First-principles data

Within HSE06, interstitial H in amorphous InGaZnO4 (cooled at 270 K/ps) (168-atom sample no. 7, Fermi level at the conduction band minimum, against ½H2) (remark: a learned potential made the glass; not checked against measurements; includes a lasting rearrangement of the glass) is found to have a formation energy of a hydroxyl with two nearby trapped electrons at the most stable site in charge state -1 of 0.37 eV.